DFT results

Crystal & Symmetry & System & Method & Remark & Result & lab value \\
\hline
L12 PtCu3 & - & - & PET-OMAD-S (machine-learned potential) & without LO-TO splitting & highest zone-center phonon frequency 234 cm⁻¹ & - \\
In6P3As2Sb & #115 & -3.6% uniaxial strain along [110] & GFN1-xTB (tight binding) & - & volume 28 Å³ per atom & - \\
tetragonal PbTiO3 & P4mm & - & GW (G0W0 from PBE) & - & computed band gap 3.4 eV & - \\
Mg3PAs & #25 & - & PBE+D3 & - & shear modulus (Hill average) 29.27 GPa; Young's modulus (Hill average) 74.26 GPa & - \\
LaCuGa3 & #119 & - & LDA & - & lattice constant a 4.168 Å; lattice constant c 10.35 Å; density 7.603 g/cm³; mean distance to the nearest neighbour 2.622 Å & - \\
NbWMo2 & #6 & +2% biaxial strain in the (001) plane & PBEsol & - & longest distance from Mo to its first shell of neighbours 2.807 Å; strain normal to the (001) plane -1.784 % & - \\
CdHgZnS3 & #8 & - & PW91 & - & computed smallest direct gap 0.691 eV & - \\
Ag & - & at 7.5 GPa & LDA & - & computed band gap 0.0 eV & Ag (Fm-3m) at ambient pressure: band gap 0 eV (a metal, no gap) \\
Ga-II & #220 & +0.5% biaxial strain in the (111) plane & PBE & - & density of states within about 0.2 eV of the Fermi level 0.422 states/eV per atom; energy relative to the unstrained cell -0.165 meV/atom; mean in-plane stress, positive in tension -0.155 GPa & - \\
RbSn2As3O12 & R-3 & on the lattice of RbSn2P3O12 & MS2 & - & mean electron effective mass 0.41 electron masses & - \\
HfNbO4 & #115 & at 20 GPa & PBEsol & - & change in volume -7.824 % & - \\
CdCl2-type NiCl2 & #166 & -1% biaxial strain in the (0001) plane & vdW-DF-C09 & - & lowest optical phonon at the zone centre (negative if imaginary) 177.6 cm⁻¹ & - \\
Pt3Fe & #221 & on the lattice of Ni3Fe & r2SCAN & - & density of states within about 0.2 eV of the Fermi level 0.869 states/eV per atom; mean Fermi velocity 4.400 10⁵ m/s; spin polarisation near the Fermi level -38.55 %; largest spin moment on one atom 2.932 μB & unstrained Pt3Fe (Cu3Au type, Pm-3m): ordered moment 3.3 μB (for Fe, atomically ordered, neutron diffraction) \\
Fe2CoPt & Pmm2 & -0.8% biaxial strain in the (001) plane & EAM (force field) & doubtful: it relaxed to a cell whose proportions differ from the given one's by over 8% & energy relative to the unstrained cell 0.884 meV/atom; mean in-plane stress, positive in tension -1.500 GPa & - \\
beta-SiC & - & -0.5% biaxial strain in the (001) plane & PBE+D3 & - & computed band gap 1.3 eV & unstrained SiC (3C, F-43m): band gap 2.3 eV (indirect) \\
HfTaSe2Te2 & - & nanosheet, +2% uniaxial strain along a shortest lattice vector & PBEsol & - & transverse strain in the plane -0.449 % & - \\